Simulation summary

amorphous InGaZnO4 generated with a cooling rate of 270 K/ps, Ga atom (bonded to 5 O; to 4 O without the defect; 3.84 Å from the defect) at an O vacancy holding one H (charge -1; as H on metal; the missing O was bonded to 1 In and 2 Ga; nearest metals Ga at 1.7 Å, Ga at 1.8 Å, In at 2.5 Å, Ga at 3.4 Å and Zn at 3.4 Å) | DFT (r2SCAN) (remark: such values missed their lab check; a learned potential made the glass; metals trap two of the electrons, and in HSE06 such forms are almost never as stable as charge +1; includes a lasting rearrangement of the glass) | NQCC C_Q for Ga-71 -21.8 MHz | EFG asymmetry parameter η 0.35